Simulation summary

| Compound | System | Theory | Remark | Result |
|---|---|---|---|---|
| YS/Ga₂AsP (001) | - | r²SCAN | - | γ_int 0.09 J m-2 |
| Ru(0001) on NbB(010) (CrB structure) | - | r2SCAN+rVV10 | - | work of separation 5.13 J m-2; work of adhesion Wad (at most 2γ_metal) 5.13 J m-2; Young–Dupré contact angle 54 °; metal–substrate distance 2.17 Å |
| Nb₂AlC/Si (111) | - | r²SCAN | - | γ_int 0.53 J m-2 |
| LuNbO₄ (010) covered by In₂O₃ (100) | - | r2SCAN+rVV10 with HSE06 band edges | - | band offset VBM(In₂O₃) − VBM(LuNbO₄) 0.32 eV; band offset CBM(In₂O₃) − CBM(LuNbO₄) -2.28 eV |
| In₀.₆₂₅Ga₀.₃₇₅P/In₀.₁₂₅Ga₀.₈₇₅As, (001) orientation, at the in-plane lattice constant of In₀.₆₂₅Ga₀.₃₇₅P | - | HSE06 + spin-orbit coupling | - | band offset CBM(In₀.₁₂₅Ga₀.₈₇₅As) − CBM(In₀.₆₂₅Ga₀.₃₇₅P) -0.219 eV; band offset VBM(In₀.₆₂₅Ga₀.₃₇₅P) − VBM(In₀.₁₂₅Ga₀.₈₇₅As) -0.468 eV; calculated band gap Eg of In₀.₆₂₅Ga₀.₃₇₅P 1.714 eV; calculated band gap Eg of In₀.₁₂₅Ga₀.₈₇₅As 1.028 eV |
| Ba₃MgNb₂O₉ (0001) covered by rhombohedral MoS₂ (0001) | - | r2SCAN+rVV10 with HSE06 band edges | - | band offset VBM(MoS₂) − VBM(Ba₃MgNb₂O₉) -0.04 eV; band offset CBM(MoS₂) − CBM(Ba₃MgNb₂O₉) -2.89 eV |
| NiAl (110) on a tetragonal zirconia-type ZrO₂ (101) substrate | - | r2SCAN+rVV10 | - | metal–substrate distance 1.66 Å |
| R-3m PtCoO2(01-12) on P4/mmm MnGa(101) | - | r2SCAN+rVV10 | - | work of separation 2.31 J m-2; shortest nearest-neighbor distance across the interface 1.93 Å; work function difference (PtCoO₂ minus MnGa) 0.52 eV |
| AlAs₀.₈₇₅P₀.₁₂₅/GaAs, (001) orientation, at the in-plane lattice constant of Al₀.₃₇₅Ga₀.₆₂₅As | - | HSE06 + spin-orbit coupling | - | band offset CBM(GaAs) − CBM(AlAs₀.₈₇₅P₀.₁₂₅) -0.037 eV; band offset VBM(AlAs₀.₈₇₅P₀.₁₂₅) − VBM(GaAs) -0.636 eV; calculated band gap Eg of AlAs₀.₈₇₅P₀.₁₂₅ 1.966 eV; calculated band gap Eg of GaAs 1.293 eV |
| Yb₃Si₅/SiGe (110) | - | r2SCAN with HSE06 band edges | - | ΦBn 0.59 eV; ΦBp 0.45 eV |
| InAs₀.₆₂₅P₀.₃₇₅/In₀.₈₇₅Ga₀.₁₂₅As, (110) orientation, at the in-plane lattice constant of GaSb | - | HSE06 + spin-orbit coupling | - | band offset CBM(In₀.₈₇₅Ga₀.₁₂₅As) − CBM(InAs₀.₆₂₅P₀.₃₇₅) -0.149 eV; band offset VBM(InAs₀.₆₂₅P₀.₃₇₅) − VBM(In₀.₈₇₅Ga₀.₁₂₅As) -0.130 eV; calculated band gap Eg of InAs₀.₆₂₅P₀.₃₇₅ 0.456 eV; calculated band gap Eg of In₀.₈₇₅Ga₀.₁₂₅As 0.177 eV |
| N substituting for Si at the MoSi₂(110)/Si(001) interface | 1.12×10¹⁴ per cm² | HSE | another sort of site lies lower; an idealized interface; the same calculation in r2SCAN failed its lab check | n-type SBH 0.75 eV; ΦBp 0.40 eV |
| As substituting for Si at the TiSi(010)/Si(110) interface | 0.8×10¹⁴ per cm² | r²SCAN | the contact is strongly strained; an idealized interface; this method failed its lab check | segregation energy relative to bulk silicon -1.03 eV; interfacial segregation energy relative to bulk TiSi -0.75 eV |
| S_Ge or S_Si substitutional defect at the CoSi₂(001)/Si₀.₅Ge₀.₅(001) interface | 1.62×10¹⁴ per cm² | r²SCAN | another sort of site lies lower; a nearly equal site gives another shift; the Fermi level reaches a band edge; a lone dopant may differ; an idealized interface; this method failed its lab check | change in the conduction-band Schottky barrier with dopant segregation (doped − undoped) 0.16 eV |
| crystalline Hf₃Mo/Al₂O₃ gate stack, with 7 O/nm² at the interface | - | r2SCAN with HSE06 band edges | a learned potential made the glass; doubtful | ΦBp 4.904 eV |
| crystalline Au₃W/Al₂O₃ gate stack | - | r²SCAN | a learned potential made the glass; this method failed its lab check | EWF 4.586 eV |
| Pm-3m PrCd(100) on I-42d CuPN2(101) | - | r2SCAN+rVV10 | this method failed a lab check: work of separation | work of separation 3.82 J m-2 |
| Nb3La on amorphous Al2O3 | - | r²SCAN | a learned potential made the glass | vacuum work function of the separated metal slab 2.683 eV; unrelaxed W_sep 2.403 J m-2 |
| NiAs₂/β-Ga₂O₃ (001) | - | r²SCAN | - | γ_int 1.53 J m-2 |
| Pd (111) on a zinc blende-type BN (110) substrate | - | r2SCAN+rVV10 | - | metal–substrate distance 1.95 Å |
| monolayer arsenene on a NiSi₂ (110) electrode | - | r2SCAN+rVV10 | - | unrelaxed work of adhesion 0.624 J m-2; interlayer spacing at the contact 2.494 Å; WF of the contact 4.820 eV; vacuum-level shift ΔE_vac upon sheet adsorption -0.518 eV |
| MoP (10-11)/Cu₂HgSiTe₄ (110) stack | - | r2SCAN+rVV10 with HSE06 band edges | this method failed a lab check: a barrier's change between two metals on one substrate | ΦBn 0.33 eV; ΦBp 0.37 eV |
| amorphous SiO₂/largely crystalline HfO₂ stack with an Ti–Tb oxide layer, 75% Ti and 25% Tb | - | r2SCAN with HSE06's opening | a learned potential made the glass; 4f levels left out | calculated slab band gap 4.315 eV |
| crystalline AgRh on amorphous HfO2 | - | r²SCAN | a learned potential made the glass; this method failed its lab check | EWF 4.855 eV |